Ga1 In1 O4 Zn1 (space group P2/m), H_{i}–F_{i} complex, with its cations ordered, net spin 1 μB at charge +1 and 0 μB at charge 0 | DD-r2SCAN (remark: the same atoms are lower as another defect) | ΔQ (+1/0) 3.31 amu^½ Å | maximum ionic displacement between the +1 and 0 charge states 0.28 Å
Pca2_1 ZrO2:Ce (12.5% of cation sites) with the dopants placed in successive adjacent cation planes perpendicular to the polar phase's c axis, stress-free, Zr28Ce4O64 cell, uniform polarization reversal with oxygen crossing the cation planes, through Pbcm | r2SCAN+rVV10 (remark: not checked against measurements) | transition-state energy for polarization switching, relative to the initial polar state 129.7 meV per formula unit | ΔE between final and initial polarization states, E_final − E_initial, with dopants kept on their original sites -0.1 meV per formula unit | ferroelectric polarization Ps along c, half of the total reversal 2P_s 71.1 μC cm⁻²
reaction Al(N(CH3)2)(Cp)* → Al(Cp)* + N(CH3)2* on Al-terminated θ-CuAl2(001) | r2SCAN+rVV10//rev-vdW-DF2 (remark: the same calculation in rev-vdW-DF2 missed its lab check) | activation energy (Ea) relative to the adsorbed reactant state 0.98 eV
water attack on a Si(OH)3-CH2SiH3 cluster representing SiC or SiCO with Si–C bond rupture in aqueous medium, 2 further explicit waters, in pure water, an alternative to the lowest path found, associative path | PBE0-D3(BJ)/SMD//B3LYP-D4 (remark: this method missed its lab check) | Δ‡G at 25 °C (greatest increase from the reactants or any preceding local minimum) 183.2 kJ/mol
rutile TiO2, point defect Al_{Ti}, charge +1, spin 1, about Cs symmetry, nucleus: O with 3 Ti at 1.95 to 1.96 Å, 2.73 Å from the atom with the most spin, mean of 4 alike | r2SCAN on HSE06 geometries | ¹⁷O CQ 1.38 MHz | ∫(ρ↑ − ρ↓) dV over the atom's Voronoi cell 0.027 electrons
monoclinic (P21/c) HfO2 with W on 12.5% of the cation sites and compensating vacancies on 6.25% of the cation sites, stress-free, one quasi-random Hf26W4O64 cell | r2SCAN+rVV10 (remark: not checked against measurements) | relative energy with respect to the ferroelectric Pca2_1 phase -47.7 meV per formula unit
elementary step CH2N* + * → CH2* + N* on Al3Ti(110) with Al termination | harmonic transition-state theory on rev-vdW-DF2 (remark: this method missed its lab check on barriers) | log10 kf(200 °C) in s⁻¹ 2.0 | log10 kf(300 °C) in s⁻¹ 3.9 | log10 kf(400 °C) in s⁻¹ 5.3 | 300 °C reverse rate constant per site at unit coverages, log10(k/s⁻¹) 1.0
adsorbate-free Rh (111) facet, C atom (bonded to 2 H and 2 C) of intact adsorbed EtCOOH, coverage 1.01 per nm² | r2SCAN ΔSCF on r2SCAN+rVV10 geometries (remark: its lab check passed, but had no case like this; the hole is probably overscreened in this small cell; a charge-transfer final state, so the main line may lie higher) | binding energy of the C 1s photoemission line (zero at the Fermi level, calibrated using one measured line) 285.88 eV
wurtzite GaN doped with Ti (12.5% of cation sites), charge-compensated by cation vacancies (4.17% of cation sites), stress-free, one quasi-random Ga40Ti6N48 cell | hybrid DFT (HSE06) (remark: not checked against measurements) | low-frequency dielectric constant for E ⊥ c, clamped cell 10.00 | clamped static relative permittivity along the c axis 11.15
a-InGaZnO (In:Ga:Zn = 5:1:3), In atom (bonded to 5 O and 1 H; to 6 O without the defect; 2.06 Å from the defect) at an O vacancy holding two H (charge 0; as two H on metals; the missing O was bonded to 2 In and 1 Zn; nearest metals In at 2.1 Å, In at 2.1 Å, Zn at 2.2 Å, In at 3.2 Å and Zn at 3.2 Å) | HSE06 on r2SCAN geometries (remark: such values missed their lab check, which had only other elements; a learned potential made the glass) | quadrupole coupling constant C_Q of ¹¹⁵In -169 MHz
α-cristobalite SiO2(101) with a single-silanol density of 4.9 nm⁻², band of the bend of OH bonded to Si (mixed with the motion of the slab's own bonds; the higher in wavenumber of 2 such; 2 modes per cell) at the reacting site before the step O-H* + SiMe3Cl → O-SiMe2Cl* + CH4, 1.6 nm² cell | rev-vdW-DF2 (remark: such values missed their lab check in r2SCAN+rVV10) | intensity-weighted band centre (harmonic) 976 cm⁻¹
gaseous PtCl2(CO)2, name: dicarbonyldichloroplatinum | binary-encounter-Bethe (BEB) theory on Hartree-Fock orbitals with an ωB97M-V threshold (remark: not checked against measurements; Hartree-Fock's electronic state may differ from DFT's) | σ_ion (total, electron impact, 100 eV) 15.6 Å² | σ_ion (total, electron impact, 200 eV) 12.9 Å² | σ_ion (total, electron impact, 500 eV) 7.79 Å² | σ_ion (total, electron impact, 1000 eV) 4.79 Å²
gas-phase reaction HfCl3I⁻ → HfCl2I⁻ + Cl | ωB97M-V//ωB97X-D3(BJ) (remark: not checked against measurements) | energy change on dissociation at 0 K 5.17 eV
gas-phase dissociative electron attachment e⁻ + SiMe2(tBu) → SiMe(tBu) + CH3⁻ | PBE0-D3(BJ)//ωB97X-D3(BJ) (remark: not checked against measurements) | thermochemical threshold Eth(0 K) 2.94 eV
4H-SiC, point defect C_{i}, 4H polytype, charge 0, spin 1, about Cs symmetry, nucleus: Si with 4 C at 1.78 to 1.88 Å, 1.78 Å from the atom with the most spin, mean of 2 alike | PBEsol on HSE06 geometries (remark: the isotropic part lacks core polarization) | isotropic part of the ²⁹Si hyperfine tensor -45.5 MHz | axial spin-dipolar term b of the ²⁹Si A-tensor (A∥ = a_iso + 2b) -3.96 MHz
gaseous Ru(CO)2⁻, doublet, anion of: dicarbonylruthenium | ωB97X-D3(BJ) | energy of zero-point vibrations 0.405 eV | lowest harmonic vibrational wavenumber 68 cm⁻¹ | ω_max (harmonic) 1929 cm⁻¹
a free-standing (110) film of 4 cation layers cut from rutile (P42/mnm) GeO2, at +2% biaxial strain, bare | r2SCAN+rVV10 (remark: not checked against measurements) | surface energy per unit area (mean of both faces, relative to the equally strained crystal) 1.42 J/m² | energy relative to the bulk rutile (P42/mnm) phase without strain 460.4 meV per cation | energy of the equally strained crystal that it was cut from relative to the bulk rutile (P42/mnm) phase without strain 46.5 meV per cation | size of the vacuum-level shift from one face to the other 0.00 eV
reaction Ti(N(CH3)2)(Cp)* → Ti(N(CH3)2)* + (Cp)* on N/Ti-terminated TiN(100) | optB88-vdW//rev-vdW-DF2 (remark: the same calculation in rev-vdW-DF2 missed its lab check) | activation energy (Ea) relative to the adsorbed reactant state 2.54 eV
amorphous Ta2O5 with 4.7×10¹⁴ OH/cm², reaction O-H* + MoO2Cl2 → O-MoO2Cl* + HCl at a full inhibitor layer of butanethiol (bound by BuSH + OH* → C4H9S* + H2O; 3.1 per nm²), less one molecule per cell,, 1.27 nm² cell, gas at 10 Pa | transition-state theory on r2SCAN+rVV10 (remark: not checked against measurements; an unconfirmed saddle; one patch of a glass that a learned potential made; the separated products may be too high; the slab has a lower form; with estimated vibrations) | log10 of the net rate per site in s⁻¹ at 250 °C, for this reaction in the absence of competing ones 3.5 | log10 of the net rate per site in s⁻¹ at 400 °C, for this reaction in the absence of competing ones 2.7 | log10 of the net rate per site in s⁻¹ at 550 °C, for this reaction in the absence of competing ones 2.2
Si-I, Cu_{i}–B_{Si} complex, charge 0, C3v symmetry, local vibrational mode: the only one found about its light atoms | HSE06 at r2SCAN's lattice (remark: further local modes may be missing) | ω_harm (64-site cell, 1 k-point) 682 cm⁻¹
sodium–platinum neutral-atom pair in isolation, lowest electronic state found, the interaction energy over the bare nuclei's repulsion | scalar-relativistic r2SCAN (remark: not checked against measurements; lacks spin-orbit coupling, which matters here) | screening function at an interatomic distance of 1.5 Å 0.00111 | screening function at an interatomic distance of 1.6 Å 0.000694 | screening function at an interatomic distance of 1.8 Å 0.000186 | screening function at an interatomic distance of 2 Å -0.000118 | screening function at an interatomic distance of 2.2 Å -0.000339
N1 Ta1 (space group P-6m2), free-standing wire, 0.43 nm across and running along [2-1-10],, 4 atoms per repeat, as Ta2N2 | PBEsol on rescaled r2SCAN geometries | DOS at EF 0.628 states/(eV atom)
Mo(CH3NCH2) on Si-terminated Mo5Si3(110) | rev-vdW-DF2 | adsorbate C–N bond length 1.47 Å
adsorbate-free Ir (111) facet, C atom (in C9H15Pt; bonded to H, 2 C and Pt, and to Ir of the surface; one of 2 alike) of the adsorbed product of the step Pt(MeCp)Me3 → C9H15Pt* + H* (Pt(MeCp)Me3 dissociates at a C-H bond of the ring's methyl), coverage 0.98 per nm² | RPBE ΔSCF on r2SCAN+rVV10 geometries (remark: its lab check passed, but had no case like this; the product may have lower forms) | binding energy of the C 1s photoemission line (zero at the Fermi level, calibrated using one measured line) 284.66 eV